Simulation summary

With LDA, we obtain for TiMo2Si2Ge4 (space group C2) (remark: doubtful: it includes the strain energy of another functional's geometry) a mixing enthalpy with respect to C222 TiMo2Ge6 and C222 TiMo2Si6 of 23.20 meV per atom.